{"compound": "rock salt GaN(0 0 1) slab", "space_group": "#225", "system": "12.7 Å thick film", "method": "PBEsol+D3", "E_vac − E_VBM [eV]": 4.79, "measured": "GaN (P63mc): ionisation energy = 7.5 eV (p-type; sum of electron affinity and band gap)"}
{"compound": "SnPtS2Se2", "space_group": "#6", "system": "Pt_{i}^0 defect, 24 atoms per supercell", "method": "PBE+D3(BJ)", "displacement d_max of the most displaced host atom [Å]": 0.508}